Computed values

Task: estimate the HSE06 result for InAl7As7Sb [Cm].
Answer: calculated maximum gap around the Fermi energy 1.800 eV and calculated ε(lowest unoccupied) − ε(highest occupied) 1.800 eV

Q: What does MVS give for an O_{N} center (site 1 of 7) in Ta3Nb4N7 [Amm2] (x_O = 14.3%)?
A: The D(E) averaged from about 0.4 eV below to about 0.4 eV above EF is 0.195 states/eV per atom.

Q: What does LDA give for Ta3B4 [Immm]?
A: The D(E) averaged from about 0.4 eV below to about 0.4 eV above EF is 0.273 states/eV per atom.

Task: estimate the EV93 result for a Pb_{Al} center (site 1 of 2) in CaAl2O4 [P21/m] (1 out of 8).
Answer: calculated ε(lowest unoccupied) − ε(highest occupied) 0.159 eV

Q: What does optPBE-vdW give for Ti3Rh2In3 [P-62m]?
A: The D(E) averaged from about 0.4 eV below to about 0.4 eV above EF is 0.694 states/eV per atom.

Task: estimate the HISS result for BaAg2Te2 [Pnma].
Answer: calculated Eg 1.8 eV

Task: estimate the PBEsol result for Ru4Ir5 [I4/mmm].
Answer: D(E) averaged from about 0.4 eV below to about 0.4 eV above EF 0.915 states/eV per atom

Q: What does r2SCAN give for a (0 1 0) slab of Al5As2Sb3 [Cm] (4.2 Å slab)?
A: The IP is 5.5 eV.